Formula  System  Theory  Length of the shortest bond between central Sc and ligand O [Å]  Longest center-to-ligand Sc–O distance [Å]  Smallest oxygen–scandium–oxygen angle [degrees]  Largest O–Sc–O bond angle [degrees]
gaseous Sc(OH)(OiPr)2⁺  doublet, cation of: hydroxodiisopropoxoscandium  ωB97X-D3(BJ)  1.805  2.145  109  124